First-principles data

r2SCAN predicts that Hf1 Rh2 Sb2 Zr1(0 0 1) [P-4m2] (remark: may be polar) has a surface energy of 1.81 J/m².

r2SCAN gives ordered Hg0.5Zn0.5Se(1 2 0) [Pna21] a surface energy of 0.25 J/m².

r2SCAN+rVV10 predicts that Na1 Sb1 Te2(1 0 0) [Fd-3m] has a surface energy of 0.31 J/m².

r2SCAN predicts that the (112) surface of Zr2NiOsSb2 [P-4m2] (no spin) has a surface energy of 1.75 J/m².

r2SCAN+rVV10 predicts that Cl1 Ga1 Se1(11-20) [P3m1] has a surface energy of 0.46 J/m².

r2SCAN gives the (10-10) surface of Ag2RhIrS4 [P-3m1] a surface energy of 0.70 J/m².

r2SCAN predicts that Ac3 Be4 Nd1 O10(1 0 1) [P1] has a surface energy of 1.22 J/m².

r2SCAN+rVV10 gives the (2-1-12) surface of Zr3SeS5 [P31m] a surface energy of 0.61 J/m².

r2SCAN+rVV10 gives Ag1 P1 S4 Zn1(1 0 0) [I-4] a surface energy of 0.43 J/m².

r2SCAN predicts that Al6 Hf1 Ta1(0 0 1) [P4/mmm] has a surface energy of 2.10 J/m².

r2SCAN gives Be4 O7 Sr1 Zr1(21-30) [P63mc] a surface energy of 1.64 J/m².

r2SCAN gives the (110) surface of NaBi2Sb3O11 [Pn-3] (remark: may be polar) a surface energy of 1.23 J/m².

r2SCAN predicts that Nd1 Pd1 Sb2(0 0 1) [P4/nmm] has a surface energy of 0.80 J/m².

r2SCAN gives ruthenium arsenide(10-11) [P63/mmc] a surface energy of 0.73 J/m².

r2SCAN+rVV10 predicts that As1 Ba2 H2 P1 Sr2(0 1 3) [P21/m] has a surface energy of 0.64 J/m².

r2SCAN gives the (010) surface of Be2Mn2Al3Rh5Se16 [P2] (remark: may be polar) a surface energy of 0.70 J/m².

PBEsol predicts that the (001) surface of CsBa2Bi2O7 [I4/mmm] has a surface energy of 0.35 J/m².

r2SCAN predicts that the (102) surface of MgAl2GeN4 [I-42m] has a surface energy of 2.26 J/m².

r2SCAN gives Ru3 Sc1 Ti2(1 3 1) [Cmmm] a surface energy of 2.57 J/m².

r2SCAN predicts that Al2 Hg1 Sb4 Si1(1 2 1) [I-4] has a surface energy of 0.53 J/m².

r2SCAN+rVV10 gives Hf1 S8 Sn4 Ta3(0001) [P63/mmc] a surface energy of 0.52 J/m².

r2SCAN gives the (21-31) surface of RuB [P-6m2] a surface energy of 3.05 J/m².

r2SCAN+rVV10 gives B1 Cd1 Na1 S3(0 1 0) [Cc] a surface energy of 0.65 J/m².

r2SCAN gives Al3 Ge2 Mn1 Os2(0 0 1) [P4/mmm] a surface energy of 1.35 J/m².